Computed values

aqueous oxidation of the Si-H bond of SiH2(CH3)-H (a cluster model of hydrogen-rich SiC or SiCO) by peracetic acid, 3 extra explicit H2O, [etchant] = 1 M, multistep oxidation pathway / ωB97M-V/SMD//B3LYP-D4 (remark: this method missed its lab check) / Gibbs energy barrier at 25 °C (largest rise from the reactants or any minimum reached first) 141.8 kJ/mol / log10 of the Eyring rate per bond in s⁻¹ (25 °C, 1 mol/L of etchant) -12.0 / log10 of the second-order Eyring rate constant per bond in L mol⁻¹ s⁻¹ (25 °C, dilute limit) -12.0
diffusion of the interstitial B along the Σ5 (310)[001] symmetric tilt grain boundary in fluorite NiSi2 / DFT (PBEsol) (remark: not checked against measurements) / migration barrier (along [001]) 1.61 eV
NaCl-type AlN with 8.33% Li and 16.7% Si substitution on the cation sublattice, zero external stress, random alloy modelled by one Al₃₆Si₈Li₄N₄₈ SQS / HSE06 on r²SCAN+rVV10 geometries (remark: this method missed its lab check) / calculated band gap (counting any defect levels) 4.62 eV
the gas-phase abstraction Mo(N(CH3)2)4 + CH3 → Mo(CH3NCH2)(N(CH3)2)3 + CH4 / ωB97X-D3(BJ) / activation entropy at 298 K and 1 bar (from separated reactants, doublet path) -177.2 J/(mol K) / zero-point contribution to the activation enthalpy (from separated reactants, doublet path) 14.2 kJ/mol
RuSi (ruthenium monosilicide) (Pm3̄m), O-vacancy pair (Oᵢ–V_Si) / r2SCAN meta-GGA (remark: not checked against measurements) / formation energy relative to that of O's most stable site (extreme Ru-rich limit, where a native defect costs no energy) 0.82 eV / formation energy relative to that of O's most stable site (extreme Si-rich limit, where a native defect costs no energy) 2.29 eV / formation energy relative to that of O's most stable site (chemical potentials midway between their two extremes) 1.56 eV
gaseous W(CO)4(NMe3), name: tetracarbonyl(trimethylamine)tungsten / ωB97M-V//ωB97X-D3(BJ) / W 5d share of the orbital emptied by vertical ionization 57 % / O 2p share of the orbital emptied by vertical ionization 22 % / C 2p share of the orbital emptied by vertical ionization 15 % / root-mean-square radius of the orbital emptied by vertical ionization 1.9 Å
gas-phase protolysis Pt(CH3)2(cod) + PH3 → Pt(CH3)(PH2)(cod) + CH4, cod: 1,5-cyclooctadiene / PW6B95-D3(BJ)//ωB97X-D3(BJ) (remark: the same calculation in ωB97M-V missed its lab check on transition metals' reaction enthalpies) / reaction enthalpy at 298 K -92.9 kJ/mol
amorphous ternary oxide containing indium and zinc in a mole ratio of 5 to 1, Zn atom (neighbours O at 1.89, 2.02, 2.03 and 2.05 Å; nearest metal In at 2.77 Å; 1.33 Å from the defect) at an O vacancy (charge +2; the missing O was bonded to 3 In and 1 Zn; nearest metals Zn at 1.3 Å, In at 2.3 Å, In at 2.4 Å, In at 2.9 Å and Zn at 3.2 Å) / r²SCAN ΔSCF (remark: not checked against measurements; a learned potential made the glass; includes a lasting rearrangement of the glass; without the cell's charged background, about 0.2 eV higher per unit of positive charge) / core-level Zn 2p binding-energy shift (relative to its element's mean in the defect-free film) 0.67 eV
reaction Hf(N(CH3)2)3(NH2)(Cp)* → Hf(N(CH3)2)3(Cp)* + NH2* on Hf/N-terminated HfN(100) / harmonic transition-state theory on optB88-vdW//rev-vdW-DF2 (remark: the same calculation in rev-vdW-DF2 missed its lab check on barriers; only an estimate, as no saddle converged) / log10 of the forward rate constant in s⁻¹ (200 °C) 3.6 / log10 of the forward rate constant in s⁻¹ (300 °C) 5.2 / log10 of the forward rate constant in s⁻¹ (400 °C) 6.4 / log10 of the backward rate constant in s⁻¹ (300 °C, per site at unit coverages) 10.4
the aqueous cleavage of the Si-N bond of SiF2-NH in the ring SiF2NH(SiH2NH) (a cluster model of silicon nitride) by HF with H3O⁺, 3 further explicit waters, etchant at 1 mol/L, its parts already together, associative path / LC-ωPBE-D3(BJ)/SMD//B3LYP-D4 (remark: this method missed its lab check; the change with temperature is unreliable; rough, as its top isn't a saddle; ωB97M-V's Si-N barriers are far below those from measured etch rates) / log10 of the Eyring rate per bond in s⁻¹ (80 °C, 1 mol/L of preassociated etchant) 7.0
Se-substituted In₂O₃ (Ia-3, 4.17% of the O sublattice, dopant concentration 1.9×10²¹ cm⁻³), periodic dopants in charge state q = 0, undoped lattice parameters from r2SCAN, w/o SOC / TASK on r²SCAN geometries (remark: not checked against measurements) / calculated mean energy of the third-lowest impurity band in the gap (above the valence band edge) 0.76 eV / calculated bottom of the third-lowest impurity band in the gap (above the valence band edge) 0.71 eV / calculated top of the third-lowest impurity band in the gap (above the valence band edge) 0.830 eV / filling of the third-lowest impurity band in the gap 100 % / share on Se of the third-lowest impurity band in the gap 31 % / share on Se's neighbors of the third-lowest impurity band in the gap 7 %
gaseous ZnEtF, name: ethylfluorozinc / binary-encounter-Bethe (BEB) theory on Hartree-Fock orbitals with an ωB97M-V threshold (remark: this method missed its lab check) / peak total electron-impact ionization cross section 8.86 Å²
alpha-aluminum oxide, Mg-Y pair (MgAl–YAl), charge +2, spin 3/2, about C1 symmetry, nucleus: O with 3 Al at 1.87 to 2.02 Å, 4.75 Å from the atom with the most spin / DD-PBE0 on HSE06 geometries / isotropic ¹⁷O hyperfine coupling a -17.0 MHz / axial ¹⁷O hyperfine coupling b (A∥ = a + 2b) -38.2 MHz / quadrupole coupling eQVzz/h of ¹⁷O -12.5 MHz / net spin on the atom (in its Voronoi cell) 0.720 electrons
amorphous ternary oxide containing indium and gallium in a mole ratio of 3 to 1, O atom (neighbours In at 2.05 Å (which has 4 O), In at 2.14 Å (6 O), In at 2.22 Å (6 O), In at 2.51 Å (6 O)), no defects, quench #7, broadening = 1 eV, energy calibrated to expt. ZnO peak / r²SCAN with half a core hole (remark: such values missed their lab check; a learned potential made the glass) / onset of the O K-edge absorption (where the cross-section reaches 0.25 Mb) 531.39 eV / centroid of the O K-edge absorption (over 528 to 548 eV) 537.99 eV / peak energy of the O K-edge absorption (1st of 3 peaks) 533.9 eV / peak energy of the O K-edge absorption (2nd of 3 peaks) 537.1 eV / peak energy of the O K-edge absorption (3rd of 3 peaks) 540.8 eV
gaseous GaMe2(hmds)⁺, doublet, cation of: (bis(trimethylsilyl)amido)dimethylgallium / ωB97X-D3(BJ) / zero-point energy 8.222 eV
AlClI* → AlCl* + I* on η2-CuAl(001) (Al/Cu-terminated, axis convention b < c < a) / r²SCAN+rVV10//rev-vdW-DF2 (remark: the same calculation in rev-vdW-DF2 missed its lab check) / activation barrier from the adsorbed reactant 0.42 eV
the reaction Ir(cod)(Cp)* → Ir(cyclo[CH2CH2CHCHCH2CHCHCH])(Cp)* + H* on Ir(100), cod: 1,5-cyclooctadiene / rev-vdW-DF2 / C-H distance in the transition state (breaking bond) 1.42 Å / magnitude of the transition state's imaginary frequency (rigid slab) 746 cm-1 / net Bader charge on the adsorbate in the transition state 0.44 e / zero-point correction to the forward barrier -0.15 eV
Mo(CH2CHCH2)Cp(CO)2 adsorbed on Mo(321) precovered with 10.8 H per nm², cell cross-section 1.67 nm^2 / optB88-vdW//rev-vdW-DF2 (remark: the same calculation in rev-vdW-DF2 missed its lab check on clean surfaces; an adsorbate's ring lies on the surface, and has nearly left its metal; an adsorbed state may be short-lived) / change in adsorption energy from the clean surface (positive if weaker) 2.87 eV
wurtzite beryllia, B-Li pair (BBe–LiBe), charge 0, atom: B with 4 O at 1.45 to 1.53 Å, part of the defect / PBEsol ΔSCF on r²SCAN geometries (remark: such values missed their lab check, which had only other elements) / core-level B 1s binding-energy shift (relative to B on Be's site at charge +1) -0.74 eV
bare Pt(111) surface, ordered monolayer of the carboxylic acid C5H10O2 (R-COOH → RCOO* + ½ H2, R = butyl), packing density 5 molecules/nm², 1 per supercell / r²SCAN+rVV10 on rev-vdW-DF2 geometries (remark: this kind of calculation missed its lab check; such changes were mostly too negative) / change in work function on coating -2.24 eV
gaseous MoO2Cl(OtBu), name: (tert-butoxo)chlorodioxomolybdenum / G0W0@ωB97X-D3(BJ)//ωB97X-D3(BJ) (remark: not checked against measurements) / binding energy of occupied level 19 (counted from the highest, with levels of like energy grouped) 24.7 eV / binding energy of occupied level 20 (counted from the highest, with levels of like energy grouped) 25.6 eV / binding energy of occupied level 21 (counted from the highest, with levels of like energy grouped) 28.3 eV / binding energy of occupied level 22 (counted from the highest, with levels of like energy grouped) 31.1 eV
dissociation of adsorbed SiH₃CH₃ into adsorbed CH₃ and SiH₃ on the Si-terminated (111) surface of C54 TiSi₂ carrying 8.8 Br atoms per nm², cell cross-section 1.36 nm^2 / harmonic transition-state theory on optB88-vdW//rev-vdW-DF2 (remark: the same calculation in rev-vdW-DF2 missed its lab check on clean surfaces' barriers; the surface itself rearranges; an adsorbed state may be short-lived; the layer has a lower arrangement that the search missed; the search may have missed a lower arrangement of the layer; may include a further rebuilding of the surface; the layer is metastable; only an estimate, as no saddle converged) / log10 of the forward rate constant in s⁻¹ (200 °C) -15.9 / log10 of the forward rate constant in s⁻¹ (300 °C) -11.5 / log10 of the forward rate constant in s⁻¹ (400 °C) -8.5
reaction Ru(CH2CHCH2)2(cod)* → Ru(CH2CHCH2)(CH2CHCH)(cod)* + H* on Ru(0001) precovered with 7.5 NH per nm², 1.59 nm² cell, cod: 1,5-cyclooctadiene / harmonic transition-state theory on RPBE//rev-vdW-DF2 (remark: the layer has a lower arrangement that the search missed; any barrier to entering the layer is left out; may be too fast, as any rise to the separated fragments isn't counted) / log10 of the reaction probability per collision from the gas (300 °C, if the layer doesn't block it) -17.8
amorphous In-Zn oxide (In:Zn = 1:3), O atom (bonded to 1 In and 3 Zn; 3.21 Å from the defect) at interstitial H (charge -1; as a hydroxyl; nearest metals Zn at 2.3 Å, Zn at 2.5 Å, Zn at 2.7 Å, In at 2.7 Å and In at 2.7 Å) / r2SCAN meta-GGA (remark: such values missed their lab check; a learned potential made the glass; it may ionize in a larger cell; metals trap two of the electrons, and in HSE06 such forms are almost never as stable as charge +1) / quadrupole coupling C_Q of ¹⁷O -3.01 MHz / field-gradient asymmetry η 0.49
Al at the Si site near the SiO₂-on-Al₀.₂₅Ga₀.₇₅N polar-face interfaces, interface 2, Al₀.₂₅Ga₀.₇₅N (0001̄) (N face)/amorphous SiO₂, d = 5.7 Å into the SiO₂, site bonded to 4 O atoms / TASK (remark: one site in one model; the same calculation in HSE06 missed its lab check) / effective correlation energy U (charge 0) 0.84 eV
six-coordinated surface site of GaF₃(011̄2), reaction GaBr2* + F* → Ga vacancy + GaFBr2(g) at a top Ga atom (originally bonded to 6 F), 2.01 nm^2 surface supercell / r²SCAN+rVV10 (remark: not checked against measurements; a state may be metastable) / desorption energy of the etch product 3.92 eV
hydroxylated wurtzite ZnO(0001), with 5.6 bridging OH per nm², surface O atom (bonded to H and 2 Zn; donating an H bond to O; 0.1 Å above the adsorbate-free surface's top heavy atom) beside the adsorbed product of the step O-H* + Ga(NMe2)3 → O-Ga(NMe2)2* + HNMe2, coverage 0.92 per nm² / r²SCAN ΔSCF on r²SCAN+rVV10 geometries (remark: its lab check passed, but had no case like this; the slab has an unscreened polarization field; the product may have lower forms; less sure, as electrons probably drifted into a level that the hole pulls down) / final-state (screening) part of the O 1s shift (relative to the substrate's own line) 0.81 eV
α-cristobalite SiO2(101) with 4.9 single silanols per nm², C atom (in C8H24GeO2SbSi2; bonded to 3 H and Si; one of 6 alike) of the adsorbed product of the step O-Ge(OMe)3* + Sb(SiMe3)3 → O-Ge(OMe)2(Sb(SiMe3)2)* + SiMe3(OMe) (earlier: Ge(OMe)4 binds at O-H and loses OMe as MeOH), coverage 0.61 per nm² / r²SCAN ΔSCF on r²SCAN+rVV10 geometries (remark: not checked against measurements; the product may have lower forms) / initial-state part of the C 1s shift (relative to C bonded to 3 H and Si in gaseous Sb(SiMe3)3) 0.75 eV
zincblende gallium(III) phosphide (F4̄3m), Ir-on-Ga substitution (IrGa), total magnetization (μB): 3 for q = -1, 2 for q = -2 / HISS (remark: the spin is unsure; such values missed their lab check) / vertical emission energy if radiative (electron capture at charge -1) 0.19 eV / vertical photoionization energy (electron release from charge -2) 0.62 eV / vertical emission energy if radiative (hole capture at charge -2) 1.92 eV / vertical photoionization energy (hole release from charge -1) 2.35 eV
cubic zinc sulphide, Cl-Na pair (ClS–NaZn), net charge 0 e / r2SCAN meta-GGA (remark: such values missed their lab check, which had only other elements) / initial-state Zn 2p binding-energy shift from the perfect crystal (mean over 3 atoms 3.0 Å from the defect's centre) 0.36 eV / initial-state S 2p binding-energy shift from the perfect crystal (mean over 3 atoms 3.3 Å from the defect's centre) -0.77 eV / initial-state S 2p binding-energy shift from the perfect crystal (mean over 5 atoms 3.9 Å from the defect's centre) 0.13 eV / initial-state S 2p binding-energy shift from the perfect crystal (mean over 3 atoms 4.6 Å from the defect's centre) 0.16 eV / initial-state Zn 2p binding-energy shift from the perfect crystal (mean over 2 atoms 5.1 Å from the defect's centre) -0.21 eV
amorphous HfO₂ capacitor with Ti₃AlC(001) electrodes, O atom (bonded to 1 Ti at 2.04 Å, 2 Hf at 2.12 to 2.20 Å and 1 La at 2.51 Å; bonded to the added La; 2.1 Å into the amorphous HfO2 from the electrode's outer plane) at La on Hf's site (2.7 Å into the amorphous HfO2 from the electrode's outer plane) in a stack / r²SCAN ΔSCF (remark: atoms' shifts narrowly missed their lab check; one small model of the interface; the stack's own moments are left out) / core-level O 1s binding-energy shift (relative to the same atom without the defect) -0.33 eV
AlInP₂ (P4̄m2), Au-on-In substitution (AuIn) / DD-RSH-CAM / highest stable charge 1 e / lowest stable charge -2 e